YCoMnF7 (Cc) by r2SCAN+U → volume 12.6 A^3/atom
Ca2Fe6O11 (R-3m) by r2SCAN meta-GGA → bulk modulus K 94 GPa
La2SiO4 (Pm) by r2SCAN meta-GGA → volume 15.7 A^3/atom
W3As4Se12 (P31m) by HSE06 hybrid DFT → theoretical band-gap energy 0.93 eV
Mo2MgO5 (Cmcm) by r2SCAN+U → bulk modulus K 167 GPa
CuCeSe2 (P21/c) by HSE06 hybrid DFT → theoretical minimum direct band gap 1.66 eV
PtZnO2 (P3m1) by r2SCAN meta-GGA → heat of formation -0.97 eV/atom
Be3B2C (Pnma) by HSE06 hybrid DFT → theoretical band-gap energy 0.18 eV
Mg3B2N4 (P21/m) by r2SCAN meta-GGA → theoretical density 2.24 g/cm3, decomposition energy ΔE_d (compound minus competing phases) 60 meV per atom, cohesive energy of the solid 5.14 eV/atom
ZrPrCl7 (P21/c) by r2SCAN+rVV10 → theoretical density 2.96 g/cm3, decomposition energy ΔE_d (compound minus competing phases) 37 meV per atom
Mg3YN3 (P63/mmc) by r2SCAN meta-GGA → theoretical minimum direct band gap 1.49 eV
Ta4ScFe4Y15O40 (Pm) by r2SCAN+U → theoretical density 5.92 g/cm3
VMn2O6 (P42/mnm) by r2SCAN+U → largest site-resolved magnetic moment 2.72 μ_B, saturation magnetic polarisation J_s 0.95 T, E(lowest non-FM order) − E(FM) 16 meV per magnetic atom
TaFe2Cu2AgCs2Se8 (P2) by r2SCAN meta-GGA → total magnetic moment per atom 0.00 Bohr magnetons per atom
ScFr3F6 (Fm-3m), (100) surface plane by r2SCAN meta-GGA → surface energy σ 0.29 J/m²
BeB4C2N2 (Pnma) by r2SCAN meta-GGA → G 119 GPa, Young's modulus 290 GPa